First-principles data

Q: What does r2SCAN meta-GGA give for α-La<sub>2</sub>W<sub>2</sub>O<sub>9</sub> (for T = 300 K)?
A: The phonon thermal conductivity along the a axis is 2.0 W/(m·K), the lattice thermal conductivity along the b axis is 1.5 W/(m·K) and the lattice thermal conductivity κ<sub>l</sub> in the c direction is 1.8 W/(m·K).

Q: What does r²SCAN+U give for LiLa<sub>2</sub>FeO<sub>6</sub> in R-3 (for T = 300 K)?
A: The phonon thermal conductivity along the a axis is 2.1 W/(m·K), the lattice thermal conductivity along the b axis is 2.1 W/(m·K) and the lattice thermal conductivity κ<sub>l</sub> in the c direction is 3.0 W/(m·K).

Task: estimate the r²SCAN+U result for Mg<sub>2</sub>NiO<sub>4</sub> in Imma (for T = 600 K).
Answer: phonon thermal conductivity along the a axis 17 W/(m·K), lattice thermal conductivity along the b axis 12 W/(m·K) and lattice thermal conductivity κ<sub>l</sub> in the c direction 12 W/(m·K)

Q: What does r2SCAN meta-GGA give for Li<sub>2</sub>CuW<sub>2</sub>O<sub>8</sub> in P-1 (for T = 300 K)?
A: The phonon thermal conductivity along the a axis is 5.3 W/(m·K), the lattice thermal conductivity along the b axis is 5.3 W/(m·K) and the lattice thermal conductivity κ<sub>l</sub> in the c direction is 4.5 W/(m·K).

Q: What does r2SCAN meta-GGA give for Zn<sub>3</sub>Al<sub>2</sub>SeS<sub>5</sub> in R3 (for T = 600 K)?
A: The κ<sub>L</sub> is 4.4 W/(m·K), the phonon thermal conductivity of the isotopically pure crystal is 4.4 W/(m·K), the lattice thermal conductivity at a grain size of 100 nm is 2.4 W/(m·K), the thermal diffusivity α (lattice only) is 2.3 mm²/s, the isochoric heat capacity Cv is 1.89 MJ/(m³ K) and the heat-capacity-weighted relative anharmonic linewidth (% of phonon frequency) is 3.0.

Q: What does r²SCAN+U+rVV10 give for Cs<sub>4</sub>Mn<sub>3</sub>Cl<sub>10</sub> in I4/mmm (for T = 300 K)?
A: The phonon thermal conductivity along the a axis is 1.2 W/(m·K), the lattice thermal conductivity along the b axis is 1.2 W/(m·K) and the lattice thermal conductivity κ<sub>l</sub> in the c direction is 0.53 W/(m·K).

Task: estimate the r2SCAN meta-GGA result for ScGaO<sub>3</sub> in C2/c (for T = 300 K).
Answer: phonon thermal conductivity along the a axis 12 W/(m·K), lattice thermal conductivity along the b axis 14 W/(m·K) and lattice thermal conductivity κ<sub>l</sub> in the c direction 19 W/(m·K)

Task: estimate the r2SCAN meta-GGA result for monoclinic calcium gallate (for T = 300 K).
Answer: phonon thermal conductivity along the a axis 2.0 W/(m·K), lattice thermal conductivity along the b axis 2.1 W/(m·K) and lattice thermal conductivity κ<sub>l</sub> in the c direction 2.3 W/(m·K)

Q: What does r²SCAN+rVV10 give for In7AlP8 in F-43m (at 300 K)?
A: The κ<sub>L</sub> is 35 W/(m·K), the phonon thermal conductivity of the isotopically pure crystal is 35 W/(m·K), the lattice thermal conductivity at a grain size of 100 nm is 8.7 W/(m·K), the thermal diffusivity α (lattice only) is 24 mm²/s, the isochoric heat capacity Cv is 1.49 MJ/(m³ K) and the heat-capacity-weighted relative anharmonic linewidth (% of phonon frequency) is 0.39.

Q: What does r2SCAN meta-GGA give for Gd<sub>2</sub>GeB<sub>2</sub>O<sub>8</sub> in Pbcn (for T = 600 K)?
A: The phonon thermal conductivity along the a axis is 3.7 W/(m·K), the lattice thermal conductivity along the b axis is 3.7 W/(m·K) and the lattice thermal conductivity κ<sub>l</sub> in the c direction is 2.3 W/(m·K).

Task: estimate the r²SCAN+rVV10 result for Sr5As2P6 in C2/m (at 300 K).
Answer: phonon thermal conductivity along the a axis 2.9 W/(m·K), lattice thermal conductivity along the b axis 3.1 W/(m·K) and lattice thermal conductivity κ<sub>l</sub> in the c direction 3.2 W/(m·K)

Q: What does r2SCAN meta-GGA give for Ca<sub>2</sub>MgS<sub>3</sub> in P-3m1 (for T = 300 K)?
A: The phonon thermal conductivity along the a axis is 8.3 W/(m·K), the lattice thermal conductivity along the b axis is 8.3 W/(m·K) and the lattice thermal conductivity κ<sub>l</sub> in the c direction is 10 W/(m·K).